At the r2SCAN+rVV10 level, a 4-cation-layer (0001) free-standing slab of La2O3 in the hexagonal P-3m1 phase (1 × (3 O → 2 N) per face per 53 Å² cell, 2×2 surface cell, indices w.r.t. the 3.9 × 3.9 × 6.1 Å cell) (remark: not checked against measurements; the k-mesh can miss a band edge) shows an electron affinity E_vac − E_C (bulk E_C, avg. of both faces) of 1.13 eV.

At the r2SCAN+rVV10 level, a free-standing (101) film of 8 cation layers cut from polar orthorhombic (Pca21) HfO2 (polar axis c, at +1.5% biaxial strain, bare) (remark: not checked against measurements; it may have no barrier to the lower form; only metastable; the k-mesh can miss a band edge) shows an electron affinity χ of the positively poled surface, referenced to the bulk conduction band minimum of 0.94 eV and an electron affinity E_vac − E_C (bulk E_C, surface with negative bound polarization charge) of 2.55 eV.

According to r2SCAN+rVV10, a free-standing (001) slab of antipolar orthorhombic (Pbca) ZrO2 with 6 cation layers (O exchanged for NH on both surfaces at 2 per 53 Å² each, indexed to lattice parameters 10.1, 5.3 and 5.1 Å) (remark: not checked against measurements; sensitive to the arrangement of H; the k-mesh can miss a band edge) has an electron affinity E_vac − E_C (bulk E_C, avg. of both faces) of 2.72 eV.

According to one-shot HSE06 on r2SCAN+rVV10 orbitals and geometries, a substrate-free Hf0.5Zr0.5O2 film 8 cation layers thick, cut parallel to the (101) plane of the tetragonal P42/nmc crystal (indexing cell 3.6 × 3.6 × 5.2 Å, alternate-plane Hf/Zr order, substitution per face: 4 × (2 F for one O) per 45 Å²) (remark: not checked against measurements; it may have no barrier to the lower form; only metastable; the k-mesh can miss a band edge) has an EA (bulk band edge, higher-vacuum-level surface) of 3.00 eV and an electron affinity E_vac − E_C (bulk E_C, lower of the two faces' vacuum levels) of 2.90 eV.

According to one-shot HSE06 on r2SCAN+rVV10 orbitals and geometries, a free-standing (101) film of 6 cation layers cut from anatase (I41/amd) TiO2 (2×1 cell, bare, doped with 1 Be for Ti and 1 O vacancy per 39 Å² cell, dopants in the outermost cation layer) (remark: not checked against measurements; one-shot gaps come out too wide in this compound; the k-mesh can miss a band edge) has an electron affinity E_ea of the film face nearer the dopant atoms of 4.37 eV, an electron affinity (E_vac − E_C), far face of 4.24 eV and a calculated bandgap energy (counting any surface states) of 3.95 eV.

According to r2SCAN+rVV10, a free-standing (110) film of 8 cation layers cut from cubic (fluorite, Fm-3m) CeO2 (with 1 × (3 O replaced by 2 N) on each face per 42 Å² cell) (remark: not checked against measurements; the k-mesh can miss a band edge) has an electron affinity E_vac − E_C (bulk E_C, avg. of both faces) of 2.64 eV.

According to r2SCAN+rVV10, a free-standing (001) film of 5 cation layers cut from β (C2/m) Ga2O3 (indexed on a 12.2 × 3.0 × 5.8 Å cell, bare) (remark: not checked against measurements; the k-mesh can miss a band edge) has an EA (bulk band edge, higher-vacuum-level surface) of 6.74 eV.

At the one-shot HSE06 on r2SCAN+rVV10 orbitals and geometries level, a suspended 6-cation-layer-thick TiO2 membrane cut parallel to the (101) plane of anatase (I41/amd) (2×1, bare, 1 Ge for Ti per cell (39 Å²), dopants in the topmost cation layer) (remark: not checked against measurements; one-shot gaps come out too wide in this compound; the k-mesh can miss a band edge) shows an electron affinity E_ea of the film face nearer the dopant atoms of 4.37 eV, an electron affinity (E_vac − E_C), far face of 4.26 eV and a calculated bandgap energy (counting any surface states) of 4.14 eV.